| crystal | space group | method | remark | result |
|---|---|---|---|---|
| La$_5$InSe$_4$ | I4/m, tetragonal | r²SCAN+rVV10 | metallic, and in good metals electrons carry most of the heat | bulk over shear modulus 1.91; longitudinal sound speed 4.21 km/s; transverse sound speed 2.34 km/s; mean sound speed 2.60 km/s; Debye temperature 251 K; minimum lattice thermal conductivity 0.52 W/(m K) |
| PbFCl-type CeOBr | - | r²SCAN+rVV10 | - | mean Bader charge (Ce) 2.07 e; mean Bader charge (O) -1.33 e; mean Bader charge (Br) -0.74 e |
| C$_{32}$H$_{24}$Cl$_2$Cu$_2$N$_4$O$_6$ | P$\bar{1}$, triclinic | r²SCAN+rVV10 | - | mean Bader basin volume (N) 12.6 Å³; mean Bader basin volume (H) 5.5 Å³; mean Bader basin volume (Cu) 10.8 Å³; mean Bader basin volume (C) 9.7 Å³; mean Bader basin volume (O) 16.6 Å³; mean Bader basin volume (Cl) 33.6 Å³ |
| Rb3Cd2PdF9 | P-3m1 | r²SCAN shifted to the HSE06 gap | - | onset of direct absorption at 1 per μm 3.85 eV; computed onset above band gap 0.20 eV; onset of direct absorption at 10 per μm 4.10 eV; direct absorption at 589 nm 0.00 per μm; efficiency of an ideal solar cell 0.5 μm thick by direct absorption 0.2 % |